DFT results

crystal & space group & theory & result \\
\hline
Y$_{6}$Zn$_{5}$In & Immm & DFT-r2SCAN & absorption of a small sphere in water (400 to 700 nm) 15 μm²/μm³; absorption of a small sphere in water (700 to 1350 nm) 5.3 μm²/μm³ \\
C6H7BrO4 & P-1 & r²SCAN+rVV10 & distance to the next valence band 0.00 eV \\
Ti$_{5}$Ru & P6$_{3}$/mmc & DFT-r2SCAN & nearest neighbours (Ti–Ru) 2.53 Å; nearest neighbours (Ti–Ti) 2.67 Å \\
Ni4Sn & Imma & DFT-r2SCAN & states at Fermi level with spin-orbit coupling 0.83 per eV per atom \\
Cs3Pb2I3Cl4 & Immm & r²SCAN+rVV10 & mean Bader charge (Cs) 0.87 e; mean Bader charge (Pb) 1.17 e; mean Bader charge (I) -0.65 e; mean Bader charge (Cl) -0.76 e \\
CaYSeS & R3m & DFT-r2SCAN & energy of formation -2.2 eV per atom \\
BaCuCrSe$_{3}$ & P2$_{1}$/m & DFT-r2SCAN & calculated least direct gap 0.47 eV \\
TlNiRu2O8 & C2/m & r²SCAN+U & site moments (Ni) -1.58 μB; site moments (Ru) 0.56 μB \\
YZn$_{2}$Al$_{3}$ & C2/m & DFT-r2SCAN & mean Bader charge (Y) 1.52 e; mean Bader charge (Zn) -1.00 e; mean Bader charge (Al) 0.16 e \\
Rb6BaI8 & Fm-3m & r²SCAN shifted to the HSE06 gap + spin-orbit coupling & refractive index at long wavelengths 1.70; electronic permittivity 2.89; refractive index at 589 nm 1.74; Abbe number 25; onset of direct absorption at 1 per μm 4.76 eV; calculated onset above band gap 0.02 eV \\
SmCuSn & P63/mmc & DFT-r2SCAN & resistivity times mean free path along worst axis 56.7 ×10⁻¹⁶ Ω m² \\
Cu$_{3}$SbF$_{12}$ & Im$\bar{3}$m & DFT-r2SCAN & electrons per atom (filled shells, F 2p) 5.6; band centre from the Fermi level (filled shells, F 2p) -4.09 eV \\